{"formula": "layered hexagonal (held flat) ZnS with Mg on 33.3% of the cation sites", "case": "stress-free, one quasi-random Zn32Mg16S48 cell", "xc": "r2SCAN+rVV10", "volume per cation site [Å³]": 39.75, "c/a ratio": 1.375}
{"formula": "MoS2", "case": "recoiling S atom, 2H polytype, bonded to 3 Mo, 150-atom cell at 0 K, at r2SCAN+rVV10's lattice, kicked about 3° off [0001], 47° from pointing at a bonded neighbour, on a line that passes 0.2 Å from the S atom 3.1 Å ahead", "xc": "r2SCAN molecular dynamics", "remark": "not checked against measurements; from the kinematics of one head-on collision with a free atom", "minimum Xe ion energy to give the threshold recoil (for any lasting damage) [eV]": 49.3, "minimum electron energy to give the threshold recoil (for any lasting damage) [keV]": 341}
{"formula": "zincblende gallium(III) phosphide", "sg": "F-43m", "case": "N_P–V_Ga center, -1 charge state, spin-1, near-C_3v symmetry", "xc": "HSE", "remark": "such values missed their lab check; not corrected for spin contamination", "zero-field splitting D (spin-spin part only) [MHz]": 808, "size of the zero-field splitting E (spin-spin part only) [MHz]": 0.00}
{"formula": "the reaction Rh(CH2CHCH2)3* → Rh(CH2CHCH2)2* + CH2CHCH2* on Rh(211) precovered with 7.9 NH per nm²", "case": "1.78 nm² cell", "xc": "optB88-vdW//rev-vdW-DF2", "remark": "the same calculation in rev-vdW-DF2 missed its lab check on clean surfaces' barriers; the clean surface's value is doubtful", "energy of the transition state less that on the clean surface, both relative to the gas [eV]": 2.27}
{"formula": "orthorhombic (Pca2_1) HfO2(001) ferroelectric capacitor with Ti-terminated TiN(111) electrodes at zero bias", "case": "8 cation planes thick, rock-salt TiN strained to fit the film, abrupt single-domain model, polarization counted from cubic fluorite, with 1/2 F added for each outermost cation at its top interface, polarized toward the top interface, planes counted from the interface that the polarization points away from", "xc": "r2SCAN+rVV10", "remark": "not checked against measurements", "density of states at the Fermi level in cation plane 1 [per eV per cation]": 0.26, "density of states at the Fermi level in cation plane 2 [per eV per cation]": 0.012, "density of states at the Fermi level in cation plane 3 [per eV per cation]": 0.0016, "density of states at the Fermi level in cation plane 4 [per eV per cation]": 0.00015, "density of states at the Fermi level in cation plane 5 [per eV per cation]": 0.00014, "density of states at the Fermi level in cation plane 6 [per eV per cation]": 0.0015}
{"formula": "theta-aluminium oxide", "sg": "C2/m", "case": "Hf_Al–Si_Al center, net charge +1, spin state S = 1/2, lattice sites: Al (4 × O, d_avg = 1.77 Å) and Al (6 × O, d_avg = 1.93 Å), symmetry ~Cs", "xc": "PBEsol on HSE06 geometries", "remark": "this charge is never the stable one", "net spin on all the Al atoms [electrons]": 0.24, "net spin on all the Hf atoms [electrons]": 0.36, "net spin on all the O atoms [electrons]": 0.39, "net spin on all the Si atoms [electrons]": 0.00}
{"formula": "amorphous indium gallium zinc oxide with an atomic ratio of In:Ga:Zn = 2:1:1", "case": "Zn atom (bonded to 4 O; 3.36 Å from the defect) at an O vacancy holding one H (charge -1; as H on metal; the missing O was bonded to 1 Ga and 2 Zn; nearest metals Zn at 1.6 Å, Ga at 1.6 Å, Zn at 2.6 Å, Zn at 2.7 Å and Zn at 3.4 Å)", "xc": "r²SCAN", "remark": "not checked against measurements; a learned potential made the glass; it may ionize in a larger cell; metals trap two of the electrons, and in HSE06 such forms are almost never as stable as charge +1; without the cell's charged background, about 0.2 eV higher per unit of positive charge; with the core hole its sign may differ", "initial-state Zn 1s binding-energy shift (relative to its element's mean in the defect-free film) [eV]": -0.41, "initial-state Zn 1s binding-energy shift (relative to the same atom without the defect) [eV]": -0.05}
{"formula": "GaAs(110) fully covered by OH on the top Ga sites and H on the top As sites, one per site", "case": "reaction O-H* + WF6 → O-WF5* + HF (first ligand exchange), 1.35 nm² supercell", "xc": "HSE06-D3(BJ)//r2SCAN+rVV10", "remark": "not checked against measurements", "adsorption energy before reaction (negative if bound) [eV]": -1.08, "reaction energy (from the separated reactants to the separated products) [eV]": -1.00, "reaction energy (from the separated reactants to the adsorbed products, before desorption) [eV]": -1.71, "desorption energy of the gaseous product [eV]": 0.70}
{"formula": "4H-silicon carbide", "sg": "P63mc", "case": "P_i", "xc": "DD-RSH-CAM", "remark": "the guest may have taken a host atom's site", "distance from the P atom to its nearest neighbour, C (charge +5) [Å]": 1.75}
{"formula": "W diffusion along the coincidence interface of Ru(0001) with bcc Ta(110)", "case": "6:5 surface cells in registry, relative rotation 19.5°, tantalum strained by 0.2% and -1.8%", "xc": "RPBE", "remark": "the same calculation in r2SCAN missed its lab check; an idealized interface", "energy of the substitutional W above the most stable state of W there [eV]": 0.00}
{"formula": "adlayer of CO on Al-terminated D023-ZrAl3(110)", "case": "supercell area of 1.47 nm²", "xc": "RPBE//rev-vdW-DF2", "remark": "not checked against measurements; at best metastable in rev-vdW-DF2; a forced packing, past saturation", "mean adsorption energy per adsorbate (negative if bound) (14.3 per nm²) [eV]": 0.01, "mean adsorption energy per adsorbate (negative if bound) (16.3 per nm²) [eV]": 0.20}
{"formula": "Nb2N", "sg": "P-31m", "case": "Li migration by the vacancy mechanism, on Nb's site, paired with a vacancy of Nb", "xc": "r²SCAN", "Bader charge of Li (in the lowest state) [e]": 0.86, "magnetic moment of Li (in the lowest state) [μB]": 0, "relaxation volume (in the lowest state) [Å³]": -6.9, "shortest Li-N distance (in the lowest state) [Å]": 2.12}